Computed values

Rb2SeS2 (Cmc21) was studied in r2SCAN+rVV10, where its hole mass (along c) equals 2.4 m_e, its hole mass (along b) equals 3.9 m_e and its hole mass (along a) equals 5.0 m_e.
Br5CoCs3 (#140) was studied in r2SCAN+U+rVV10, where its hole mass (in the ab plane) equals 3.1 m_e and its hole mass (along c) equals 14 m_e.
Within r2SCAN+rVV10, C5H6OS2 (#14) is found to have a hole mass (at 6° from a) of 8.5 m_e, a hole mass (at 6° from the normal to the ab plane) of 14 m_e and a hole mass (along b) of 17 m_e.
Within r2SCAN, Na3O4Os (#13) is found to have a hole mass (along c) of 3.0 m_e, a hole mass (along b) of 22 m_e and a hole mass (normal to the bc plane) of 23 m_e.
Within r2SCAN+rVV10, C10H14N8O5 (#59) is found to have a hole mass (along b) of 2.0 m_e, a hole mass (along c) of 3.7 m_e and a hole mass (along a) of 4.4 m_e.
As2Se4Sn (#166) was studied in r2SCAN+rVV10, where its hole mass (in the ab plane) equals 0.41 m_e and its hole mass (along c) equals 0.23 m_e.
C12H14CoN4O5Se2 (#2) was studied in r2SCAN+rVV10, where its hole mass (at 3° from a) equals 27 m_e.
Within r2SCAN+rVV10, Br6HoMgRb (#163) is found to have a hole mass (in the ab plane) of 3.5 m_e and a hole mass (along c) of 9.5 m_e.
Within r2SCAN, F6LiNaTh (#102) is found to have a hole mass (in the ab plane) of 14 m_e and a hole mass (along c) of 8.7 m_e.
K3CmSb2O6 (#164) was studied in r2SCAN, where its hole mass (in the ab plane) equals 2.2 m_e and its hole mass (along c) equals 47 m_e.
K3O4Ta (#42) was studied in r2SCAN, where its hole mass (along b) equals 5.8 m_e, its hole mass (along a) equals 7.8 m_e and its hole mass (along c) equals 16 m_e.
Within r2SCAN+U, As2CsMoO8 (#2) is found to have a hole mass (at 4° from the normal to the ac plane) of 3.4 m_e and a hole mass (at 3° from a) of 5.7 m_e.
Within r2SCAN+rVV10, Br2Cl5Pb2Rb3 (#139) is found to have a hole mass (in the ab plane) of 0.27 m_e.
AgS3ScSn (#63) was studied in r2SCAN, where its hole mass (along b) equals 0.33 m_e, its hole mass (along a) equals 1.6 m_e and its hole mass (along c) equals 2.4 m_e.
Within r2SCAN+U+rVV10, CoCs3I5 (#62) is found to have a hole mass (along c) of 2.1 m_e and a hole mass (along a) of 5.8 m_e.
Within r2SCAN, CaN4PmRe (#11) is found to have a hole mass (along b) of 0.64 m_e, a hole mass (at 3° from c) of 2.1 m_e and a hole mass (at 3° from the normal to the bc plane) of 16 m_e.
Cs2PdPo2 (#71) was studied in r2SCAN+rVV10, where its hole mass (along b) equals 0.23 m_e, its hole mass (along a) equals 1.5 m_e and its hole mass (along c) equals 4.1 m_e.
Within r2SCAN, ordered K0.5Na0.5O3 (#2) is found to have a hole mass (along [1−10]) of 1.2 m_e.
Within r2SCAN, post-perovskite GeMgO3 is found to have a hole mass (along c) of 1.1 m_e, a hole mass (along b) of 3.3 m_e and a hole mass (along a) of 3.3 m_e.
Within r2SCAN+U+rVV10, Br6MnRb4 (#167) is found to have a hole mass (in the ab plane) of 5.2 m_e and a hole mass (along c) of 4.9 m_e.
Na3Ca2SbO6 (Fddd) was studied in r2SCAN, where its hole mass (along c) equals 2.8 m_e, its hole mass (along a) equals 3.5 m_e and its hole mass (along b) equals 10 m_e.
CuSe2Y (#113) was studied in r2SCAN, where its hole mass (in the ab plane) equals 1.2 m_e and its hole mass (along c) equals 0.75 m_e.
Within r2SCAN+rVV10, GaNaSeTe (#9) is found to have a hole mass (normal to the ab plane) of 0.36 m_e, a hole mass (along b) of 0.82 m_e and a hole mass (along a) of 1.2 m_e.
BaO9Si3Zr (#188) was studied in r2SCAN, where its hole mass (in the ab plane) equals 9.6 m_e and its hole mass (along c) equals 1.3 m_e.